First-principles data

With GGA-PBEsol, we obtain for the (010) surface plane of Ni2GeSi (Pmc21) (16.9 Å film) a DOS within ~0.2 eV of E_F of 0.423 states/eV per atom.